First-principles data

[LAK on r2SCAN geometries] amorphous Ga-Zn-O with Ga:Zn = 5:1, Ga atom (neighbours O at 1.88, 1.93, 1.93 and 2.14 Å; H at 1.55 Å; nearest metal Ga at 2.88 Å; 1.55 Å from the defect) at an O vacancy holding one H (charge -1; as H on metal; the missing O was bonded to 3 Ga; nearest metals Ga at 1.6 Å, Ga at 1.8 Å, Ga at 2.1 Å, Ga at 3.4 Å and Ga at 3.4 Å) (remark: such values missed their lab check; a learned potential made the glass; metals trap two of the electrons, and in HSE06 such forms are almost never as stable as charge +1): quadrupole coupling C_Q of ⁷¹Ga = -13.6 MHz, field-gradient asymmetry η = 0.71
[r2SCAN] a-Ga₂O₃, Ga atom (bonded to 4 O; 3.86 Å from the defect) at an O vacancy holding two H (charge +2; as one H on metal and a hydroxyl; the missing O was bonded to 4 Ga; nearest metals Ga at 1.8 Å, Ga at 2.1 Å, Ga at 2.2 Å, Ga at 2.4 Å and Ga at 3.3 Å) (remark: such values missed their lab check; a learned potential made the glass): quadrupole coupling C_Q of ⁷¹Ga = 11.9 MHz, field-gradient asymmetry η = 0.27
[r2SCAN] InGaZnO₄ in a low-density amorphous state at 5.53 g/cm³, Ga atom (bonded to 5 O; 2.92 Å from the defect) at interstitial H (charge -1; as H on metal; nearest metals Zn at 1.7 Å, Ga at 1.8 Å, Zn at 2.2 Å, Ga at 2.9 Å and Ga at 3.1 Å) (remark: such values missed their lab check; a learned potential made the glass; usually not the lowest form at this charge): quadrupole coupling C_Q of ⁷¹Ga = 23.3 MHz, field-gradient asymmetry η = 0.30
[r2SCAN] amorphous In-Ga oxide (In:Ga = 1:1), Ga atom (bonded to 5 O; 3.37 Å from the defect) at interstitial H (charge -1; as H on metal; nearest metals In at 1.9 Å, In at 2.3 Å, In at 2.7 Å, In at 3.2 Å and Ga at 3.4 Å) (remark: such values missed their lab check; a learned potential made the glass; usually not the lowest form at this charge): quadrupole coupling C_Q of ⁷¹Ga = -11.0 MHz, field-gradient asymmetry η = 0.76
[LAK on r2SCAN geometries] a-InGaZnO (In:Ga:Zn = 1:3:2), Ga atom (bonded to 4 O at 1.83 to 1.91 Å), defect-free, quenched sample 7 (remark: such values missed their lab check; a learned potential made the glass): quadrupole coupling C_Q of ⁷¹Ga = -13.7 MHz
[LAK on r2SCAN geometries] amorphous In-Ga-Zn oxide (In:Ga:Zn = 2:1:1), Ga atom (bonded to 4 O; 2.43 Å from the defect) at an O vacancy holding one H (charge +1; as H on metal; the missing O was bonded to 1 In and 2 Ga; nearest metals In at 1.9 Å, Ga at 2.4 Å, Ga at 2.7 Å, Zn at 3.2 Å and Zn at 3.3 Å) (remark: such values missed their lab check; a learned potential made the glass): quadrupole coupling C_Q of ⁷¹Ga = 30.9 MHz